Calculated properties

We ran rev-vdW-DF2 on Cu4HfZrSe6 (Pm) and found that its Cu2HfSe3–Cu2ZrSe3 mixing energy (P21/m endmembers as reference) is 0.075 meV per atom.